Simulation summary

With DFT-r2SCAN, we obtain for an O atom (bonded to 3 In; to 3 In and 1 Zn without the defect; 3.80 Å from the defect) at an O vacancy holding one H (charge -1; as H on metal; the missing O was bonded to 1 In and 2 Zn; nearest metals Zn at 1.2 Å, In at 1.9 Å, Zn at 2.1 Å, Ga at 3.1 Å and Zn at 3.7 Å) in amorphous InGaZnO4 of low density (5.53 g/cm³) (remark: not checked against measurements; a learned potential made the glass; metals trap two of the electrons, and in HSE06 such forms are almost never as stable as charge +1; includes a lasting rearrangement of the glass; without the cell's charged background, about 0.2 eV higher per unit of positive charge; with the core hole its sign may differ) an initial-state ΔBE(O 1s) vs. the O mean in the defect-free film of -0.29 eV and an initial-state O 1s core-level binding energy shift relative to the same atom in the defect-free structure of -0.53 eV.